Computed values

With WC, we obtain for TiIrZnGa in F-43m a hole eff. mass (directional harmonic avg.) of 0.483 m_e.
Calculations on Ti6Ni3AgAl2 in I4mm with r2SCAN meta-GGA (remark: doubtful: the cells may be in different spin or electronic states, so their differences needn't come from the stated change) yield a formation energy referenced to the P4/mmm phases of Ti3Ni2Al and Ti3Ag2Al of 47.70 meV per atom.
With rVV10, we obtain for a two-dimensional crystal of MoVSeTe3 in C2/m (2L) a density of states within about 0.2 eV of the Fermi energy of 0.698 states/eV per atom.
Calculations on a substitutional B impurity at the N site (next to 3 Mo and 3 Ru) in TiMo2RuN4 in P-3m1 (1 out of 16) with r2SCAN meta-GGA yield a lattice parameter a of 2.870 angstrom, a c lattice constant of 11.15 angstrom, a mean dopant-site bond length (CN = 6) of 2.165 angstrom and a per-atom volume change ΔV/V_0 of 0.797 %.
Calculations on Y6GaSb2 in P-62m with DFT (PBEsol) yield a theoretical VBM–CBM gap of 0.00 eV.
Calculations on a neutral vacant Al site (site 1 of 3) in TiRh6Al5 in Cmmm (36 atoms/cell) with HSE06 hybrid DFT yield a density of states within about 0.4 eV of the Fermi energy of 0.209 states/eV per atom.
With r2SCAN meta-GGA, we obtain for a substitutional Pb impurity at the Ca site in CaCu3Se3 in R-3 (1 out of 4) a substitution energy of 3.42 eV.
With DFT (PBEsol), we obtain for Cl substituting for O in NiPtO3 in R-3 (1 in 24) (remark: not the ground state) a theoretical largest energy gap near the Fermi level of 0.255 eV and a theoretical E_LUMO − E_HOMO of 0.000 eV.
Calculations on a neutral vacant Ti site (6-fold site) in BaTi2AlO6 in Cm (30 atoms/cell) with DFT (PBEsol) yield a density of states within about 0.4 eV of the Fermi energy of 0.051 states/eV per atom, a spin polarization P close to the Fermi level of -35.76 % and a total magnetization of the cell of 1 μB.
Calculations on neutral antisite S on the Se sublattice (site 2 of 2) in Pb7S3Se4 in C2/m (42-atom cell, chemical potentials of the pure elements) with MS-PBEl (remark: doubtful: it includes the strain energy of another functional's geometry) yield a formation energy of 0.09 eV.
With r2SCAN+D3(BJ), we obtain for a two-dimensional crystal of PtSSe in Pm (1L nanosheet) a cleavage energy of 0.43 J m⁻².
Calculations on Ni3Si4 in R-3m with MVS yield a density of states within about 0.2 eV of the Fermi energy of 0.306 states/eV per atom.
Calculations on a neutral vacant F site (5-fold site) in Rb2CuF5 in P4/mmm (32 atoms/cell) with EV93 yield a total magnetization of the cell of 0.993 μB and a highest spin moment of any atom of 0.990 μB.
Calculations on a (001) slab of Ti6MoCo5 in Immm (18.8 Å slab) with MACE-MPA-0 (machine-learned potential) yield a surface energy σ of 2.07 J m⁻².
With r2SCAN+rVV10, we obtain for a substitutional S impurity at the O site (site 3 of 4) in Fe2Bi5O12 in P-1 (1 out of 24) (remark: not the ground state) a density of states within about 0.4 eV of the Fermi energy of 0.146 states/eV per atom, a spin polarization P close to the Fermi level of -13.74 %, a total magnetization of the cell of 11.98 μB and a highest spin moment of any atom of 3.145 μB.
With r2SCAN meta-GGA, we obtain for neutral antisite Al on the Ga sublattice (next to 4 N) in Ga2Al6N7P in P3m1 (48 atoms/cell) a density of states within about 0.4 eV of the Fermi energy of 0.055 states/eV per atom.
With r2SCAN meta-GGA, we obtain for the (010) surface of Mo2C in Pnnm (7.8 Å film) a vacuum work function of 3.71 eV. Measurements on Mo2C (phase not stated) find a work function of 4.74 eV.
With SevenNet-l3i5 (machine-learned potential), we obtain for Ta2CrFeRu2 in C2/m an atomic volume of 14.5 Å³/atom.
With r2SCAN meta-GGA, we obtain for ZrPd2Cu in Pmmn an atomic volume of 15.5 Å³/atom.
Calculations on a (100) slab of Be4B (tetraberyllium boride) in P4/nmm (5.0 Å slab) with HSE06 hybrid DFT (remark: doubtful: it includes the strain energy of another functional's geometry) yield a surface energy σ of 2.25 J m⁻².
Calculations on neutral antisite Cr on the In sublattice in a sheet of InCrS3 (20-atom cell, chemical potentials of the pure elements) with HSE06 hybrid DFT yield a formation energy of -0.39 eV.
With r2SCAN meta-GGA, we obtain for a neutral Hf vacancy in HfZr2V2N5 in R-3m (40-atom cell, from the pure elements) (remark: doubtful) a formation energy of 1.89 eV.
Calculations on cubic SrTiO3 in Pm-3m with v2-sregTM yield a theoretical largest energy gap near the Fermi level of 2.051 eV and a theoretical E_LUMO − E_HOMO of 2.051 eV. In the lab, it shows a band gap of 3.2 eV (bulk).
Calculations on Y2Pt4NiGa3 in C222 with optB88-vdW yield a density of states within about 0.4 eV of the Fermi energy of 0.552 states/eV per atom.